First-principles data

At the r2SCAN level, Rh2H (R-3m) shows a root mean square Fermi velocity of 4.65 10⁵ m/s, a plasma frequency ω_p along a of 8.01 eV, a plasma frequency for light polarized along b of 8.01 eV and a plasma frequency along the c axis of 7.03 eV.